DFT results

A Ga atom (bonded to 4 O; 3.33 Å from the defect) at interstitial H (charge -1; as H on metal; nearest metals Zn at 1.7 Å, In at 1.8 Å, In at 2.8 Å, Ga at 3.3 Å and Zn at 3.5 Å) in amorphous InGaZnO4 quenched at 3 K/ps was studied in r²SCAN (remark: not checked against measurements; a learned potential made the glass; usually not the lowest form at this charge; without the cell's charged background, about 0.2 eV higher per unit of positive charge; with the core hole its sign may differ), where its initial-state Ga 1s core-level binding energy shift relative to the Ga average in the defect-free film equals -0.20 eV and its initial-state Ga 1s core-level binding energy shift relative to the same atom in the defect-free structure equals 0.08 eV.